Calculations on Al(111) + 10.9 S/nm² (adsorbed on the bare surface) (simulation cell with a 0.83 nm² cross-section parallel to the surface) with r2SCAN+rVV10 (remark: a rebuilt layer, which a real surface needn't reach) yield a number of broken back bonds in the cell of 45. Calculations on fluorinated rutile SnO2(110), with 4.7 terminal F and 4.7 bridging F per nm², after adsorbing 3.1 HF per nm² (1.29 nm² cell) with r2SCAN+rVV10 (remark: a rebuilt layer, which a real surface needn't reach; sensitive to the slab's thickness) yield a number of broken back bonds in the cell of 5. Calculations on initially bare TiN(100), after replacing 5.6 N per nm² by 3 F each (0.71 nm² cell) with r2SCAN+rVV10 (remark: a rebuilt layer, which a real surface needn't reach) yield a number of broken back bonds in the cell of 4. With r2SCAN+rVV10, we obtain for Pd(110) + 9.3 Cl/nm² (adsorbed on the bare surface) (simulation cell with a 0.86 nm² cross-section parallel to the surface) (remark: a rebuilt layer, which a real surface needn't reach; its electronic state is in doubt; r2SCAN+rVV10's magnetism here may be an artefact) a number of broken back bonds in the cell of 6. Calculations on an originally bare m-HfO2(-111) slab with 0.8 S atoms/nm² substituted on O sites (simulation cell with a 1.31 nm² cross-section parallel to the surface) with r2SCAN+rVV10 yield a number of broken back bonds in the cell of 0.0. With r2SCAN+rVV10, we obtain for a rearranged form of amorphous Si3N4 with NH2 and NH, after replacing 0.9 NH2 per nm² by F (1.16 nm² cell) (remark: one patch of a glass that a learned potential made) a number of broken back bonds in the cell of 0.0. With r2SCAN+rVV10, we obtain for Cu(100) + 7.9 I/nm² (adsorbed on the bare surface) (simulation cell with a 1.01 nm² cross-section parallel to the surface) (remark: a rebuilt layer, which a real surface needn't reach) a number of broken back bonds in the cell of 14. Calculations on Mo(110) + 3.6 Br/nm² (adsorbed on the bare surface) (simulation cell with a 0.84 nm² cross-section parallel to the surface) with r2SCAN+rVV10 yield a number of broken back bonds in the cell of 0.0. With r2SCAN+rVV10, we obtain for Ir(111) + 7.9 F/nm² (adsorbed on the bare surface) (simulation cell with a 0.76 nm² cross-section parallel to the surface) a number of broken back bonds in the cell of 0.0. With r2SCAN+rVV10, we obtain for 4H-SiC(0001), with one H on each top Si atom, after adsorbing 4.1 HF per nm² (simulation cell with a 0.98 nm² cross-section parallel to the surface) (remark: a rebuilt layer, which a real surface needn't reach; on the hexagonally stacked one of this polytype's two terraces) a number of broken back bonds in the cell of 4. Calculations on W(110) + 3.5 O/nm² (adsorbed on the bare surface) (simulation cell with a 0.85 nm² cross-section parallel to the surface) with r2SCAN+rVV10 yield a number of broken back bonds in the cell of 0.0. With r2SCAN+rVV10, we obtain for an initially bare amorphous InGaZnO4 slab with 1.7 O/nm² removed and 2 Br added in place of each (simulation cell with a 1.16 nm² cross-section parallel to the surface) (remark: one patch of a glass that a learned potential made) a number of broken back bonds in the cell of 0.0. Calculations on Pt(110) + 4.6 Cl/nm² (adsorbed on the bare surface) (simulation cell with a 0.87 nm² cross-section parallel to the surface) with r2SCAN+rVV10 (remark: its electronic state is in doubt; r2SCAN+rVV10's magnetism here may be an artefact) yield a number of broken back bonds in the cell of 0.0. With r2SCAN+rVV10, we obtain for the initially bare bixbyite Y2O3(111) surface at an adsorbed HF coverage of 4.6 nm⁻² (simulation cell with a 1.94 nm² cross-section parallel to the surface) (remark: a rebuilt layer, which a real surface needn't reach) a number of broken back bonds in the cell of 1. Calculations on an initially bare wurtzite ZnO(10-10) slab with 1.5 adsorbed HF per nm² (simulation cell with a 1.34 nm² cross-section parallel to the surface) with r2SCAN+rVV10 yield a number of broken back bonds in the cell of 0.0. Calculations on bare buckled-dimer Si(100), p(2×2) cell, following HCl adsorption to 6.8 × 10¹⁴ molecules cm⁻² (simulation cell with a 1.18 nm² cross-section parallel to the surface) with r2SCAN+rVV10 (remark: a rebuilt layer, which a real surface needn't reach) yield a number of broken back bonds in the cell of 4. With r2SCAN+rVV10, we obtain for Au(100) + 8.9 Br/nm² (adsorbed on the bare surface) (simulation cell with a 1.34 nm² cross-section parallel to the surface) (remark: a rebuilt layer, which a real surface needn't reach) a number of broken back bonds in the cell of 14. Calculations on the initially clean (100) surface of cubic TaN after 5.2 N per nm² were each replaced by 3 F (simulation cell with a 0.77 nm² cross-section parallel to the surface) with r2SCAN+rVV10 (remark: a rebuilt layer, which a real surface needn't reach; r2SCAN+rVV10's magnetism here may be an artefact; the slab may be too thin; the starting surface has a lower form) yield a number of broken back bonds in the cell of 12. With r2SCAN+rVV10, we obtain for AlN(0001) with a mixed termination of 75% Al–NH2 and 25% Al–NH3, after F replaces 1.0 × 10¹⁴ NH2 per cm² (simulation cell with a 1.00 nm² cross-section parallel to the surface) (remark: the polar slab has an unscreened field) a number of broken back bonds in the cell of 0.0. Calculations on hydroxylated bixbyite In2O3(111) with a bridging OH coverage of 3.4 per nm², in which 0.6 OH per nm² have been replaced by Br (simulation cell with a 1.78 nm² cross-section parallel to the surface) with r2SCAN+rVV10 yield a number of broken back bonds in the cell of 0.0. With r2SCAN+rVV10, we obtain for reconstructed bare β-Ga2O3(010) after substitution of F for O (0.7 O sites per nm², 2 F per site) (simulation cell with a 1.37 nm² cross-section parallel to the surface) (remark: a rebuilt layer, which a real surface needn't reach) a number of broken back bonds in the cell of 2. With r2SCAN+rVV10, we obtain for initially bare Ni(111), after adsorbing 4.8 S per nm² (0.62 nm² cell) a number of broken back bonds in the cell of 0.0. With r2SCAN+rVV10, we obtain for a rearranged form of hydroxylated hexagonal La2O3(0001), with OH, after replacing 7.5 OH per nm² by F (1.20 nm² cell) a number of broken back bonds in the cell of 0.0. With r2SCAN+rVV10, we obtain for initially bare anatase TiO2(101), after replacing 1.7 O per nm² by 2 Cl each (1.16 nm² cell) a number of broken back bonds in the cell of 0.0.